Simulation summary

LiSmO2 (P21/c) was studied in DFT-r2SCAN, where its single-crystal elastic constant C46 equals 1.4 GPa.

Within DFT-r2SCAN, tetragonal La<sub>2</sub>Ag<sub>4</sub>Al<sub>3</sub>Sn (No. 115) is found to have a single-crystal elastic constant C11 of 121 GPa, a single-crystal elastic constant C12 of 44.5 GPa, a single-crystal elastic constant C13 of 70.0 GPa, a single-crystal elastic constant C33 of 109 GPa, a single-crystal elastic constant C44 of 39.1 GPa and a single-crystal elastic constant C66 of 32.1 GPa.